DFT results

At the r²SCAN with HSE06 band edges level, Li_i in α-phosphorus(V) nitride [C2/c] (in equilibrium with the competing phases the host would decompose into) (remark: further charges may be stable) shows an E_form at the VBM (q = +1) of -0.95 eV. According to HSE06, Dy_Na in moskvinite-(Y) (YNa2KSi6O15) (remark: further charges may be stable; 4f levels left out) has a (2+/0) level relative to the valence band maximum of 5.70 eV and a (2+/0) level's depth below the conduction band minimum of 1.01 eV. At the r²SCAN level, the (01-12) surface of NiCu [R-3m] (ending in 0.5 Cu (out of NiCu) over NiCu0.5 (out of NiCu) and NiCu) shows a surface energy σ of 2.15 J m⁻². At the r²SCAN+rVV10 level, a (001) slab of Bi2Sr5O2 [P4/mmm] (terminated by half a layer of Bi, with 2 Sr beneath) shows a surface energy σ of 1.18 J m⁻². According to HSE06, AuTeI [P2_1/c] has a calculated energy band gap of an isolated layer of 1.67 eV. At the r²SCAN+rVV10 with HSE06 band edges level, F_S in Al4CdSb4S [R3m] shows a zero-phonon line for electron capture in charge state 0 of 0.92 eV, a reorganization energy for electron capture by the q = 0 defect of 0.93 eV, a mean energy of the phonons coupled to electron capture by a center of charge 0 of 9 meV, a lower-bound estimate of the Huang–Rhys parameter S for electron trapping in charge state 0 of 99.7 and a classical barrier for nonradiative electron capture in the 0 charge state of 0.00 eV. At the r²SCAN level, Vac_V⁰ in V4P3 [Cmcm] (at (0, 0.34, 0.53), Wyckoff 8f, μ_V at the V-rich limit) shows a formation enthalpy of 2.01 eV. At the r²SCAN level, a (110) slab of Zn4B6O13 [I-43m] (terminated by half a layer of B, with 2 O beneath, from the bulk band edges) shows an ionization energy of 7.85 eV. At the r²SCAN+rVV10 level, the (100) surface of Ba4GeSiS8 [Pmc21] (ending in S over Ba2GeS2 and, on the other side, ending in S over Ba2SiS2) shows a γ_avg of 0.51 J m⁻², an occupied surface-state energy relative to the VBM of 0.25 eV and an average tensile surface stress (τ_11 + τ_22)/2 of 0.0 N/m. At the r²SCAN+rVV10 with HSE06 band edges level, S_i in β-mercury(II) sulfide [F-43m] (at the allowed chemical potentials that minimize its formation energy) (remark: further charges may be stable) shows a defect formation energy with E_F halfway between the VBM and CBM of 1.04 eV. According to r²SCAN+rVV10, the (111) surface of ThTe [Pm-3m] (ending in half a plane of Th over Te) has an E_vac − E_F of 2.64 eV. At the r²SCAN with HSE06 band edges level, Ag_Hg in Hg2AgBS4 [Pmn2_1] (at the allowed chemical potentials that minimize its formation energy) shows a defect formation energy with E_F halfway between the VBM and CBM of 0.15 eV. According to r²SCAN, a (110) slab of α-zinc metaphosphate (O-terminated, with ZnO beneath, from the bulk band edges) has an ionization energy of 8.23 eV. At the r²SCAN level, the (10-11) surface of Sr2PtCuP2 [P-6m2] (ending in half a plane of Sr over Pt) shows an E_vac − E_F of 3.17 eV. According to HSE06, a random alloy of Ni1.25Mg0.75V2O7 [P21/c] has a calculated energy band gap of 4.02 eV. According to PBE0, interstitial H next to interstitial O in β-Si3N4 [P63/m] has a metastable (+/0) level relative to the valence band maximum of 1.63 eV.